Calculated properties

Task: estimate the transition-state theory on optB88-vdW//r2SCAN+rVV10 result for the reaction O-H* + MoCl5 → O-MoCl4* + HCl at a full inhibitor layer of benzotriazole (bound by benzotriazole + OH* → C6H4N3* + H2O; 3.6 per nm²) on a-Al2O3 with an OH site density of 7.2 sites/nm² (1.11 nm² slab cell, gas phase at 10 Pa) (remark: not checked against measurements; a structure isn't fully relaxed; from a constrained structure, not a true saddle; one patch of a glass that a learned potential made; the slab has a lower form; with estimated vibrations).
Answer: log10[k(400 °C)/s⁻¹] for the adsorbed precursor state reacting -19.4

Q: What does transition-state theory on rev-vdW-DF2//r2SCAN+rVV10 give for the reaction Mo(CO)6 → Mo(CO)5* + CO at a full inhibitor layer of 1,2,4-triazole (bound by triazole + NH2* → C2H2N3* + NH3; 3.4 per nm²), less one molecule per cell, on a-Si3N4 with 4.3 NH2/nm² and 4.3 NH/nm² (1.16 nm² slab cell, gas phase at 10 Pa) (remark: not checked against measurements; its edge-sharing tetrahedra may be unusually reactive; one patch of a glass that a learned potential made; the slab has a lower form; with estimated vibrations)?
A: The log10[k(250 °C)/s⁻¹] for the adsorbed precursor state reacting is -3.4.

Task: estimate the transition-state theory on ωB97M-V//r2SCAN+rVV10 result for the reaction Si-H* + MoOCl4 → Si-(MoOCl4·H)* on SiO2(101) (α-cristobalite, 4.9 Si-H/nm²) (1.63 nm² slab cell, gas phase at 10 Pa) (remark: r2SCAN+rVV10 missed its lab check on sticking probabilities; with estimated vibrations).
Answer: log10[k(250 °C)/s⁻¹] for the adsorbed precursor state reacting -2.5

Q: What does transition-state theory on optB88-vdW//r2SCAN+rVV10 give for the reaction O-H* + HfCp2Me2 → O-Hf(C5H5)Me2* + CpH (HfCp2Me2 = bis(cyclopentadienyl)dimethylhafnium) at a full inhibitor layer of bis(dimethylamino)dimethylsilane (bound by SiMe2(NMe2)2 + H* → SiC4H12N* + C2H7N; 1.7 per nm²) on amorphous HfO2 with 6.7 OH per nm² (1.19 nm² cell, gas at 10 Pa) (remark: not checked against measurements; an upper limit; from a constrained structure, not a true saddle; includes a rearrangement of the surface; one patch of a glass that a learned potential made; the true top may be higher; with estimated vibrations)?
A: The log10[k(250 °C)/s⁻¹] for the adsorbed precursor state reacting is -13.2.

Task: estimate the transition-state theory on rev-vdW-DF2//r2SCAN+rVV10 result for the reaction AlMe2(OiPr) → AlMe(OiPr)* + Me* (AlMe2(OiPr) = isopropoxodimethylaluminium) at a full inhibitor layer of butanethiol (bound by BuSH → C4H9S* + ½ H2; 6.1 per nm²), less one molecule per cell, on bare Cu(111) (1.48 nm² cell, gas at 10 Pa) (remark: not checked against measurements; with estimated vibrations).
Answer: log10[k(250 °C)/s⁻¹] for the adsorbed precursor state reacting -0.7

Task: estimate the transition-state theory on optB88-vdW//r2SCAN+rVV10 result for the reaction MoCl5 → MoCl4* + Cl* at a full inhibitor layer of butanethiol (bound by BuSH + OH* → C4H9S* + H2O; 4.1 per nm²) on W native oxide, modeled as a-WO3 with 4.1 OH/nm² (1.46 nm² slab cell, gas phase at 10 Pa) (remark: not checked against measurements; from a constrained structure, not a true saddle; one patch of a glass that a learned potential made; with estimated vibrations).
Answer: log10[k(400 °C)/s⁻¹] for the adsorbed precursor state reacting 12.9

Q: What does transition-state theory on optB88-vdW//r2SCAN+rVV10 give for the reaction [C6H4N3]* + Ru(EtCp)2 → EtCp* + [C6H4N3]Ru(EtCp)* (Ru(EtCp)2 = bis(ethylcyclopentadienyl)ruthenium) at a full inhibitor layer of benzotriazole (bound by benzotriazole → C6H4N3* + ½ H2; 5.0 per nm²) on clean (100) surface of TiN (1.78 nm² slab cell, gas phase at 10 Pa) (remark: not checked against measurements; a surface atom is drawn up, over an unknown barrier; from a constrained structure, not a true saddle; its electronic state is in doubt; with estimated vibrations)?
A: The log10[k(250 °C)/s⁻¹] for the adsorbed precursor state reacting is -108.0.

Task: estimate the transition-state theory on optB88-vdW//r2SCAN+rVV10 result for the reaction [C6H17N2Si]* + HfCp(OMe)3 → OMe* + [C6H17N2Si]Hf(C5H5)(OMe)2* (HfCp(OMe)3 = (cyclopentadienyl)trimethoxohafnium) at a full inhibitor layer of bis(dimethylamino)dimethylsilane (bound by SiMe2(NMe2)2 → SiC6H17N2* + ½ H2; 1.9 per nm²) on bare Ru(0001) (1.57 nm² cell, gas at 10 Pa) (remark: not checked against measurements; from a constrained structure, not a true saddle; with estimated vibrations).
Answer: log10[k(250 °C)/s⁻¹] for the adsorbed precursor state reacting -17.3

Q: What does transition-state theory on HSE06-D3(BJ)//r2SCAN+rVV10 give for the reaction Si-H* + SiMe3(NMe2) → Si-NMe2* + SiHMe3 (SiMe3(NMe2) = (dimethylamino)trimethylsilane) on 2×1-reconstructed Si(100) with both atoms of each dimer terminated by one H apiece (1.18 nm² slab cell, gas phase at 10 Pa) (remark: r2SCAN+rVV10 missed its lab check on sticking probabilities; with estimated vibrations)?
A: The log10[k(250 °C)/s⁻¹] for the adsorbed precursor state reacting is -2.9.

Q: What does transition-state theory on optB88-vdW//r2SCAN+rVV10 give for the reaction Ru(EtCp)(NC4H4) → Ru(NC4H4)* + EtCp* (Ru(EtCp)(NC4H4) = (ethylcyclopentadienyl)(pyrrolyl)ruthenium) on Cu2O(100) surface bearing 5.6 bridging OH groups per nm², representing the native oxide of copper (1.43 nm² slab cell, gas phase at 10 Pa) (remark: r2SCAN+rVV10 missed its lab check on sticking probabilities; with estimated vibrations)?
A: The log10[k(250 °C)/s⁻¹] for the adsorbed precursor state reacting is -19.9.

Task: estimate the transition-state theory on rev-vdW-DF2//r2SCAN+rVV10 result for the reaction [CH2O]* + Hf(MeCp)2Me(OMe) → Me* + [CH2O]Hf(MeCp)2(OMe)* (Hf(MeCp)2Me(OMe) = methoxo(methyl)bis(methylcyclopentadienyl)hafnium) at a full inhibitor layer of trimethoxy(propyl)silane (bound by Si(nPr)(OMe)3 → SiC5H13O2* + CH2O* + ½ H2; 2.0 per nm²) on clean (110) facet of W (1.48 nm² slab cell, gas phase at 10 Pa) (remark: not checked against measurements; from a constrained structure, not a true saddle; with estimated vibrations).
Answer: log10[k(250 °C)/s⁻¹] for the adsorbed precursor state reacting -8.3

Task: estimate the transition-state theory on ωB97M-V//r2SCAN+rVV10 result for the reaction Ru(tmm)(CO)3 → Ru(tmm)(CO)2* + CO (Ru(tmm)(CO)3 = tricarbonyl(trimethylenemethane)ruthenium) at a full inhibitor layer of trimethoxy(propyl)silane (bound by Si(nPr)(OMe)3 + H* → SiC5H13O2* + CH4O; 2.0 per nm²) on a-TiO2 with an OH site density of 4.1 sites/nm² (1.46 nm² slab cell, gas phase at 10 Pa) (remark: not checked against measurements; its electronic state is in doubt; one patch of a glass that a learned potential made; with estimated vibrations).
Answer: log10[k(250 °C)/s⁻¹] for the adsorbed precursor state reacting -3.7

Q: What does transition-state theory on optB88-vdW//r2SCAN+rVV10 give for the reaction O-[C4H12NSi]* + MoCl5 → O-MoCl4* + [C4H12NSi]Cl at a full inhibitor layer of bis(dimethylamino)dimethylsilane (bound by SiMe2(NMe2)2 + H* → SiC4H12N* + C2H7N; 1.9 per nm²) on disordered RuO2 layer on Ru(0001), with 3.8 OH per nm² (a model of ruthenium's native oxide) (1.57 nm² cell, gas at 10 Pa) (remark: not checked against measurements; a structure isn't fully relaxed; an upper limit; from a constrained structure, not a true saddle; its electronic state is in doubt; one patch of a glass that a learned potential made; the adsorbed precursor is ionized, so this holds only at about one per cell; the true top may be higher; with estimated vibrations)?
A: The log10[k(400 °C)/s⁻¹] for the adsorbed precursor state reacting is -8.9.

Task: estimate the transition-state theory on rev-vdW-DF2//r2SCAN+rVV10 result for the reaction MoCl5 → MoCl4* + Cl* at a full inhibitor layer of ethanol (bound by EtOH + OH* → C2H5O* + H2O; 4.7 per nm²) on a-Ta2O5 with an OH site density of 4.7 sites/nm² (1.27 nm² slab cell, gas phase at 10 Pa) (remark: not checked against measurements; an unconfirmed saddle; one patch of a glass that a learned potential made; the slab has a lower form; with estimated vibrations).
Answer: log10[k(400 °C)/s⁻¹] for the adsorbed precursor state reacting 8.8

Task: estimate the transition-state theory on rev-vdW-DF2//r2SCAN+rVV10 result for the reaction Hf(NMe2)4 → Hf(NMe2)3* + NMe2* (Hf(NMe2)4 = tetrakis(dimethylamido)hafnium) on clean (110) surface of NiAl (0.92 nm² slab cell, gas phase at 10 Pa) (remark: this method missed its lab check on sticking probabilities; crowded by its periodic images; the saddle may be that of another motion).
Answer: log10[k(250 °C)/s⁻¹] for the adsorbed precursor state reacting 6.1

Q: What does transition-state theory on HSE06-D3(BJ)//r2SCAN+rVV10 give for the reaction HfCl4 → HfCl4* (between the inhibitors) at a full inhibitor layer of (dimethylamino)trimethylsilane (bound by SiMe3(NMe2) + H* → SiC3H9* + C2H7N; 3.4 per nm²), less one molecule per cell, on a-InGaZnO4 with an OH site density of 6.9 sites/nm² (1.16 nm² slab cell, gas phase at 10 Pa) (remark: not checked against measurements; from a constrained structure, not a true saddle; one patch of a glass that a learned potential made; the slab has a lower form; the top may be a constrained point on the way into the layer; with estimated vibrations)?
A: The log10[k(250 °C)/s⁻¹] for the adsorbed precursor state reacting is 9.4.

Task: estimate the transition-state theory on rev-vdW-DF2//r2SCAN+rVV10 result for the reaction MoCl5 → MoCl4* + Cl* at a full inhibitor layer of butylamine (bound by BuNH2 → C4H10N* + ½ H2; 5.9 per nm²), less one molecule per cell, on clean (110) facet of Mo (1.54 nm² slab cell, gas phase at 10 Pa) (remark: not checked against measurements; from a constrained structure, not a true saddle; the adsorbed precursor is ionized, so this holds only at about one per cell; the rate leaves out the wait in a deeper state, so may be far too fast; the top may be a constrained point on the way into the layer; with estimated vibrations).
Answer: log10[k(400 °C)/s⁻¹] for the adsorbed precursor state reacting 6.0